formula & case & functional & remark & result \\
\hline
Se-site Mo in free-standing 2H-MoSe$_2$ single layer & - & HSE06 & not checked against measurements & formation energy when neutral (from bcc Mo and solid Se) 4.89 eV; formation energy when neutral (Mo-rich) 3.74 eV; formation energy when neutral (Se-rich) 7.20 eV \\
amorphous Al2O3 with 7.2 OH per nm² & reaction Mo(CO)6 → Mo(CO)5* + CO at a full inhibitor layer of benzotriazole (bound by benzotriazole + OH* → C6H4N3* + H2O; 3.6 per nm²), 1.11 nm² cell & r²SCAN+rVV10 & not checked against measurements; from a constrained structure, not a true saddle; one patch of a glass that a learned potential made; the slab has a lower form & transition-state energy (relative to the separated reactants) 5.12 eV; activation barrier (from the adsorbed state) 5.72 eV \\
an adlayer of NH2 on Ni/Si-terminated NiSi(010) (axes b < a < c) & 1.16 nm² cell & rev-vdW-DF2 & not checked against measurements; the surface itself rearranges; at best metastable in rev-vdW-DF2; lies above a mixture of thinner and denser layers in rev-vdW-DF2 & mean formation energy per adsorbate (10.4 per nm², against NH3(g) and H2(g)) -0.44 eV \\
monoclinic (P21/c) ZrO2 with Sr on 3.12% of the cation sites and compensating vacancies on 1.56% of the O sites & clamped to the polar phase's (001) plane at +2% biaxial strain, in its own lowest orientation, one quasi-random Zr31SrO63 cell & LDA & not checked against measurements & energy relative to the polar Pca21 film -56.5 meV per formula unit \\